Formula, Symmetry, System, expt., Theory, Remark, net spin moment [Bohr magnetons per atom]
FeNiCu2, I-4m2, -, -, LDA, -, 0.85
orthorhombic CrPd2Ni3P3, #38, -, -, PBEsol+SOC, -, 0.18
cubic Ag2RuBr6, #225, -, -, LDA, not the ground state, 0.14
La3Fe2RuCo6, C2/m, -, -, r2SCAN, -, 1.06
monoclinic LiLu2RuO6, #14, under uniaxial strain of -1.6% in the [010] direction, -, HISS, -, 0.30
monoclinic K3Co2BiO6, #12, -, -, PBEsol, not the ground state, 0.51
NiSiO3, R-3, -, -, BLYP, -, 0.40
hexagonal FeGe, P6/mmm, "-3.6% uniaxial strain along [1-100], other dimensions held", "unstrained FeGe (B20, P213): saturation moment per atom 0.5 μB (bulk, field-saturated helimagnet)", HSE06, -, 1.32
hexagonal Ta2Ti2MoP5, #187, -, -, SCAN, -, 0.15
orthorhombic Ca3Fe2O5, #71, -, -, HSE06, -, 0.80
orthorhombic CoRh2Zn, #65, lattice fixed to that of IrRh2Zn, -, PBEsol, -, 0.48
monoclinic CrGaV2O8, #12, -, -, TPSS, -, 0.25
ZrTiVS6, P3m1, -, -, rVV10, -, 0.11
rhombohedral VS2, #166, under biaxial strain of +0.8% in the (0001) plane, -, PBEsol+SOC, -, 0.11
orthorhombic Mn6AlGa2Si3, #71, -, -, r2SCAN, -, 1.22
AgFeSb, P4/nmm, -, -, r2SCAN-L, -, 0.83